With MS1, we obtain for In3Al2As5 (space group R-3m) a density of states within about 0.2 eV of the Fermi energy of 0.502 states/eV per atom.
With LDA, we obtain for UCo2P2 (space group P4/nmm) a net magnetization of 0.4 μ_B/atom.
With PBEsol+SOC, we obtain for Cr1 F6 Hf1 (space group I4/mmm) (AFM stacking of FM (110) layers) a net magnetization of 0.0 μ_B/atom.
With vdW-DF3-opt2, we obtain for LiNGeO (space group R-3) a m_e* of 0.82 mₑ.
Calculations on Co1 Cr3 (space group Pm-3n) (+1.6% axial strain in the [001] direction) with LDA yield a net magnetization of 0.2 μ_B/atom.
Calculations on Mg2SnSiN4 (space group I-4) (-4.5% biaxial strain in the (001) plane, other dimensions held) with DSH yield a calculated minimum vertical band gap of 4.978 eV.
Calculations on MnAu2Sn (space group Fm-3m) with r2SCAN yield an average volume per atom of 19 Å³/atom.
Calculations on Ag2 C3 S3 (space group P-1) with PBEsol yield a formation energy from the elements of 0.1 eV atom⁻¹.